Compound, Symmetry, Case, Method, Remark, Frequency below which phonons carry 50% of the heat [THz], MFP below which phonons contribute 50% of the lattice thermal conductivity [nm]
corundum (aluminum(III) oxide), -, "Ge atom occupying an Al lattice site (Ge_Al), BTE-RTA, T = 300 K, off-centre Ge with q = -3, n_def = 1 × 10^20 cm^-3, phonon–electron scattering omitted", HSE06 (partly with r²SCAN force constants) + T-matrix and Boltzmann transport, the same calculation in r2SCAN missed its lab check on dopants that give free carriers; the defect's scattering is probably a little low; may not be converged in the phonon mesh, 3.9, 35
IGZO (ZnInGaO4), R3m, "oxygen vacancies, 1 × 10²⁰ cm⁻³ defects of charge +2 on oxygen sites surrounded by 3 Ga and 1 Zn, ordered structural model, at 300 K within the RTA, phonon scattering by carriers ignored", HSE06 (partly with r²SCAN force constants) + T-matrix and Boltzmann transport, "the same calculation in r2SCAN missed its lab check on dopants that give free carriers; the defect's scattering is probably a little low; the change in the bonds probably reaches beyond the atoms calculated; the real, disordered material conducts heat much less well; a lower structure may have been missed; this charge state may not be the stable one", 1.5, 220
elemental silicon (Si), -, "H at a substitutional site (H_Si), defect charge +1, off-center H resembling an interstitial next to a vacancy, scattering by free carriers excluded, 1e20 defects per cm³, at 300 K within the RTA", PBEsol (partly with r²SCAN force constants) + T-matrix and Boltzmann transport, "the same calculation in r2SCAN missed its lab check on dopants that give free carriers; from a small supercell, whose images affect the defect strongly; rough, as an atom is too loosely held to be harmonic; sensitive to a small gap between the defect's levels", 3.7, 28
alpha-Ga2O3, R-3c, "Fe on Ga's site, neutral, 5 unpaired electrons, 1e20 defects/cm³, 300 K, relaxation-time approximation", HSE06 (partly with r²SCAN force constants) + T-matrix and Boltzmann transport, the same calculation in r2SCAN missed its lab check; leaves out scattering by the defect's spin or reorientation, 2.6, 60
C, Fd-3m, "La on C's site, charge -1, no free-carrier scattering, 1e20 defects/cm³, 300 K, relaxation-time approximation", HSE06 (partly with r²SCAN force constants) + T-matrix and Boltzmann transport, "the same calculation in r2SCAN missed its lab check on dopants that give free carriers; from a small supercell, whose images affect the defect strongly", 12, 150
zinc-blende GaP, F-43m, "Al on Ga's site, neutral, 1e20 defects/cm³, 300 K, relaxation-time approximation", PBEsol (partly with r²SCAN force constants) + T-matrix and Boltzmann transport, the same calculation in r2SCAN missed its lab check, 1.8, 660
4H-SiC, P63mc, "W on Si's site, 4H polytype, quasi-cubic (k) Si site, charge +2, no free-carrier scattering, 1e20 defects/cm³, 300 K, relaxation-time approximation", PBEsol (partly with r²SCAN force constants) + T-matrix and Boltzmann transport, "the same calculation in r2SCAN missed its lab check on dopants that give free carriers; the defect's scattering is probably a little low; from a small supercell, whose images affect the defect strongly", 3.7, 120
aluminium nitride (AlN), -, "As atom occupying an Al lattice site (As_Al), defect charge +2, conc. 1E20 cm-3, temp. 300 K, relaxation-time approx., w/o free-carrier scattering", r²SCAN + T-matrix and Boltzmann transport, this method missed its lab check on dopants that give free carriers; the defect's scattering is probably a little low, 3.5, 460
aluminium arsenide (AlAs), -, "La atom occupying an Al lattice site (La_Al), neutral defects, 1 × 10²⁰ cm⁻³, 300 K, RTA", HSE06 (partly with r²SCAN force constants) + T-matrix and Boltzmann transport, "the same calculation in r2SCAN missed its lab check; from a small supercell, whose images affect the defect strongly", 2.9, 62
MgO, Fm-3m, "interstitial Al, charge +3, no free-carrier scattering, 1e20 defects/cm³, 300 K, relaxation-time approximation", HSE06 (partly with r²SCAN force constants) + T-matrix and Boltzmann transport, the same calculation in r2SCAN missed its lab check on dopants that give free carriers; the defect's scattering is probably a little low, 5.7, 23
indium monophosphide (InP), -, "O atom occupying a P lattice site (O_P), defect charge -1, conc. 1E20 cm-3, temp. 300 K, relaxation-time approx., w/o free-carrier scattering", r²SCAN + T-matrix and Boltzmann transport, this method missed its lab check on dopants that give free carriers; the defect's scattering is probably a little low, 1.2, 400
beta-trisilicon tetranitride, -, "vanadium atom occupying a Si lattice site, 300 K, defect conc. 1E20/cm3, q = -1, 2 unpaired e⁻, relaxation-time approx., excl. free-carrier scattering", r²SCAN + T-matrix and Boltzmann transport, this method missed its lab check on dopants that give free carriers; the defect's scattering is probably a little low; leaves out scattering by the defect's spin or reorientation; this method makes the pure crystal's conductivity far too high, 2.7, 390
zinc-blende GaAs, F-43m, "interstitial Si, charge +2, no free-carrier scattering, 1e20 defects/cm³, 300 K, relaxation-time approximation", HSE06 (partly with r²SCAN force constants) + T-matrix and Boltzmann transport, "the same calculation in r2SCAN missed its lab check on dopants that give free carriers; the defect's scattering is probably a little low; from a small supercell, whose images affect the defect strongly", 1.4, 390
aluminium antimonide (AlSb), -, "Ge atom occupying a Sb lattice site (Ge_Sb), defect charge -1, conc. 1E20 cm-3, temp. 300 K, relaxation-time approx., w/o free-carrier scattering", r²SCAN + T-matrix and Boltzmann transport, this method missed its lab check on dopants that give free carriers; the defect's scattering is probably a little low, 1.5, 290
zinc-blende InAs, F-43m, "Ca on In's site, charge -1, no free-carrier scattering, 1e20 defects/cm³, 300 K, relaxation-time approximation", PBEsol (partly with r²SCAN force constants) + T-matrix and Boltzmann transport, the same calculation in r2SCAN missed its lab check on dopants that give free carriers; the defect's scattering is probably a little low; the host's gap nearly or wholly closes in this functional, 0.79, 150
zincblende boron nitride, -, "Si atom occupying a N lattice site (Si_N), 300 K, defect conc. 1E20/cm3, q = +2, 3 unpaired e⁻, relaxation-time approx., excl. free-carrier scattering", PBEsol (partly with r²SCAN force constants) + T-matrix and Boltzmann transport, "the same calculation in r2SCAN missed its lab check on dopants that give free carriers; the defect's scattering is probably a little low; leaves out scattering by the defect's spin or reorientation; from a small supercell, whose images affect the defect strongly", 6.4, 460